| crystal | symmetry | method | result |
|---|---|---|---|
| Li3Sb | Fm-3m | r2SCAN, of the electrons alone, at long wavelengths | real part of the refractive index 2.950; birefringence 0.000 |
| Zn$_2$Al | Cmmm | r2SCAN meta-GGA | magnetic moment per atom 0.00 Bohr magnetons per atom |